According to AK13, Sr2BaCaMg2P2As2 [Cm] has a hole conductivity effective mass (directional harmonic mean) of 0.801 mₑ.